Simulation summary

When Rh(CH₃C(O)CHC(CH₂)O)(CO)₂ adsorbed on the Rh(211) surface is calculated with rev-vdW-DF2, the d_min(Rh_ads-Rh_surf) is 2.67 Å, the d_min(C–Rh), adsorbate C to surface Rh is 1.96 Å, the d_min(O–Rh), adsorbate O to surface Rh is 2.01 Å, the largest C-C bond length inside the adsorbate is 1.51 Å, the d_Rh–O of the adsorbed species is 2.13 Å and the maximum C–O bond distance in the adsorbate is 1.32 Å.